DFT results

Ga-Zn-O in the amorphous phase (Ga:Zn at. ratio 1:2), metal with a share of the trapped electrons at interstitial H (charge -1; with two electrons trapped on metals) by LAK ΔSCF on r2SCAN geometries (remark: not checked against measurements; a learned potential made the glass; some sites may ionize in a larger cell; most sites include a lasting rearrangement of the glass; most sites are probably less stable than at charge +1) -> scatter (1σ) of the core-level Zn 2p binding-energy shift (over 38 sites where that is Zn) 0.31 eV
In-Ga-Zn oxide (amorphous, 2:1:2 metal atomic ratio), metal atom (of those within 4 Å) whose 1s level changes most at interstitial H (charge +1) by r2SCAN ΔSCF (remark: not checked against measurements; a learned potential made the glass; some sites aren't minima in HSE06; some sites include a lasting rearrangement of the glass) -> scatter (1σ) of the core-level Zn 2p binding-energy shift (over 14 sites where that is Zn) 0.36 eV
In-Zn-O in the amorphous phase (In:Zn at. ratio 2:1), nearest metal to an H on metal at interstitial H (charge -1) by r2SCAN ΔSCF (remark: not checked against measurements; a learned potential made the glass; some sites may ionize in a larger cell; some sites include a lasting rearrangement of the glass; most sites probably have a lower form) -> scatter (1σ) of the core-level Zn 2p binding-energy shift (over 16 sites where that is Zn) 0.27 eV
In-Ga-Zn oxide (amorphous, 1:1:4 metal atomic ratio), nearest metal to an H on metal at interstitial H (charge -1) by HSE06 ΔSCF on r2SCAN geometries (remark: not checked against measurements; a learned potential made the glass; some sites include a lasting rearrangement of the glass; most sites probably have a lower form) -> scatter (1σ) of the core-level Zn 2p binding-energy shift (over 17 sites where that is Zn) 0.20 eV
glassy InGaZnO₄, metal atom (of those within 4 Å) whose 1s level changes most at interstitial H (charge +1) by LAK ΔSCF on r2SCAN geometries (remark: not checked against measurements; a learned potential made the glass; some sites aren't minima in HSE06; some sites include a lasting rearrangement of the glass) -> scatter (1σ) of the core-level Zn 2p binding-energy shift (over 27 sites where that is Zn) 0.33 eV
In-Zn-O in the amorphous phase (In:Zn at. ratio 1:2), nearest metal to an H on metal at an O vacancy holding one H (charge +1) by HSE06 ΔSCF on r2SCAN geometries (remark: not checked against measurements; a learned potential made the glass; some sites include a lasting rearrangement of the glass) -> scatter (1σ) of the core-level Zn 2p binding-energy shift (over 18 sites where that is Zn) 0.20 eV
In-Ga-Zn oxide (amorphous, 5:1:3 metal atomic ratio), metal atom (of those within 4 Å) whose 1s level changes most at an O vacancy (charge +2) by LAK ΔSCF on r2SCAN geometries (remark: not checked against measurements; a learned potential made the glass; most sites include a lasting rearrangement of the glass) -> scatter (1σ) of the core-level Zn 2p binding-energy shift (over 13 sites where that is Zn) 0.54 eV
In-Ga-Zn oxide (amorphous, 3:1:1 metal atomic ratio), metal atom (of those within 4 Å) whose 1s level changes most at an O vacancy (charge +2) by r2SCAN ΔSCF (remark: not checked against measurements; a learned potential made the glass; some sites include a lasting rearrangement of the glass) -> scatter (1σ) of the core-level Zn 2p binding-energy shift (over 8 sites where that is Zn) 0.27 eV
Ga-Zn-O in the amorphous phase (Ga:Zn at. ratio 1:5), nearest metal to an H on metal at an O vacancy holding one H (charge -1; with two electrons trapped on metals) by LAK ΔSCF on r2SCAN geometries (remark: not checked against measurements; a learned potential made the glass; some sites may ionize in a larger cell; some sites aren't minima in HSE06; most sites are probably less stable than at charge +1) -> scatter (1σ) of the core-level Zn 2p binding-energy shift (over 19 sites where that is Zn) 0.29 eV